DFT results

- the reaction RuH(PF2)(PF3)2* → RuH(PF3)2* + PF2* on Ru(0001): RPBE//rev-vdW-DF2 (remark: this method puts whole depositions too far uphill; a bond is so stretched that an adsorbate may be little more than its pieces; a ligand is bound by another atom than usual) ΔE<sub>r</sub> (each adsorbed species calculated separately) 0.57 eV
- amorphous Al2O3 with 7.2 OH per nm², reaction [C6H6N]* + MoOF4 → F* + [C6H6N]MoOF3 at a full inhibitor layer of aniline (bound by aniline + OH* → C6H6N* + H2O; 4.5 per nm²), 1.11 nm² cell: rev-vdW-DF2//r2SCAN+rVV10 (remark: not checked against measurements; in the adsorbed product the ligand only bridges to the surface; one patch of a glass that a learned potential made; the slab has a lower form) E(adsorbed products) − E(separated reactants) -0.17 eV